formula  space group  theory  average volume per atom [Å³ per atom]
orthorhombic GaZr6C4  Cmcm, No. 63  DFT-r2SCAN  15.2